Computed values

film of TiC on β-Ga2O3(010)
functional: r²SCAN
interfacial energy γ: 0.95 J/m²

film of AuCu3 on Si(001)
functional: r²SCAN
interfacial energy γ: 0.71 J/m²

film of NiSi2 on InGaAs2(110)
functional: r²SCAN
interfacial energy γ: 0.99 J/m²

film of ZrOs2 on AlN(10-10)
functional: r²SCAN
interfacial energy γ: 2.04 J/m²

Zr2Si on CdZnTe2(110)
functional: r²SCAN
interfacial energy γ: 0.45 J/m²

film of YNi3 on AlN(0001)
functional: r²SCAN
interfacial energy γ: 1.61 J/m²

film of Be on 6H-SiC(000-1)
functional: r²SCAN
interfacial energy γ: 2.07 J/m²

Pt3Ga on 4H-SiC(0001)
functional: r²SCAN
interfacial energy γ: 0.33 J/m²

LaSe on 6H-SiC(000-1)
functional: r²SCAN
interfacial energy γ: 2.16 J/m²

Sn on InP(110)
functional: r²SCAN
interfacial energy γ: 0.44 J/m²

film of Zr2Si on Si(110), with segregated S
functional: r²SCAN
interfacial energy γ: 0.30 J/m²

film of IrGa on AlGaAs2(001)
functional: r²SCAN
interfacial energy γ: 0.67 J/m²

film of Ti on BAs(001)
functional: r²SCAN
interfacial energy γ: -1.09 J/m²

film of NiSb on Ge(110)
functional: r²SCAN
interfacial energy γ: 0.87 J/m²

film of PdAs2 on CdS(10-10)
functional: r²SCAN
interfacial energy γ: 2.40 J/m²

film of LaGe on BAs(001)
functional: r²SCAN
interfacial energy γ: -0.24 J/m²

C49-TiSi2 on BeTe(001)
functional: r²SCAN
interfacial energy γ: 0.53 J/m²

film of Co2Si on 4H-SiC(0001)
functional: r²SCAN
interfacial energy γ: 2.14 J/m²

film of Ni3Si on Si(001), with segregated Ir
functional: r²SCAN
interfacial energy γ: 0.38 J/m²

film of MoB on BeTe(001)
functional: r²SCAN
interfacial energy γ: 2.09 J/m²

NbGa3 on SiGe(001)
functional: r²SCAN
interfacial energy γ: 1.22 J/m²

RhSi on CdTe(001)
functional: r²SCAN
interfacial energy γ: 1.16 J/m²

OsB2 on Ge(001)
functional: r²SCAN
interfacial energy γ: 1.73 J/m²

film of LaRu2 on AlSb(110)
functional: r²SCAN
interfacial energy γ: -0.53 J/m²

film of PtGa2 on c-BN(110)
functional: r²SCAN
interfacial energy γ: 3.77 J/m²

Sc2Sb on Si(001)
functional: r²SCAN
interfacial energy γ: 0.33 J/m²

film of Pd2Ge on InAlAs2(001)
functional: r²SCAN
interfacial energy γ: 0.95 J/m²

ZrGa2 on 4H-SiC(0001)
functional: r²SCAN
interfacial energy γ: 2.08 J/m²

film of ZrGe on GaSb(001)
functional: r²SCAN
interfacial energy γ: 0.70 J/m²

film of TiNi on β-Ga2O3(-201)
functional: r²SCAN
interfacial energy γ: -1.58 J/m²

film of ErAu2 on Ge(001)
functional: r²SCAN
interfacial energy γ: 0.82 J/m²

film of RhSi on Si(110), with segregated P
functional: r²SCAN
interfacial energy γ: 0.99 J/m²